| formula | case | method | remark | E − E_bulk(rutile, P42/mnm) [meV per cation] | relative energy of the corresponding bulk phase (bulk rutile, P42/mnm, taken as zero) [meV per cation] |
|---|---|---|---|---|---|
| free-standing slab model of the anatase (I41/amd) TiO2 (001) surface containing 2 cation layers | bare | PBEsol on r²SCAN+rVV10 geometries | not checked against measurements; these methods wrongly put other TiO2 phases below rutile | 885.9 | -63.4 |